DFT results

compound; system; functional; remark; adsorption-induced vacuum level shift ΔE_vac (relative to the surface without adsorbate) [eV]
α-cristobalite SiO₂(101) with a surface OCH₃ density of 4.9 nm⁻²; reacted H2O (split into CH4O (with CH3 from the slab, with no bond to the surface) and H (on O)), surface coverage 0.61 nm⁻²; r2SCAN on r2SCAN+rVV10 geometries; other products may be lower; 0.09
amorphous HfO2 with 6.7 F per nm²; intact adsorbed CO2, coverage 0.84 per nm²; r2SCAN on r2SCAN+rVV10 geometries; "one small patch, and a learned potential made the glass; the surface is metastable, as it has a lower form; a bond of the surface opens"; -0.23